{"formula": "LiIrGa2", "sg": "Fm-3m", "xc": "phonons alone in PBEsol, at 300 K", "mean free path of electrons at 300 K [nm]": 5.3}